First-principles data

Cd6Co (No. 148) | r²SCAN (remark: doubtful: the cell isn't fully relaxed) | mean atomic volume 20.3 Å3/atom
Cd6S5Te (No. 146), at 6 GPa | Stillinger-Weber (force field) | mean atomic volume 23.9 Å3/atom
Y2SnTe4 (No. 2), C2/m order | r²SCAN | mean atomic volume 35.9 Å3/atom
CsLaCdS3 (No. 63) | GGA-PBEsol | mean atomic volume 30.0 Å3/atom
AgAlPbS4 (No. 5) | HSE | mean atomic volume 24.9 Å3/atom
BaMgCu5P2 (P4/mmm) | GGA-PBEsol | mean atomic volume 16.3 Å3/atom
IrRhZnGa (F-43m) | PET-OMat-S (machine-learned potential) | mean atomic volume 13.9 Å3/atom
La4ZnCd2HgSi4 (C2), at 6 GPa | GGA-PBEsol | mean atomic volume 22.1 Å3/atom